Calculated properties

With perturbation theory for the dielectric response (r2SCAN), we obtain for SnGa4TeSe3 (Pnma) an ε∞ (polaron model input) of 8.81. With perturbation theory for the dielectric response (r2SCAN), we obtain for Ba2Se2S (I4_1md) an ε∞ (polaron model input) of 5.79.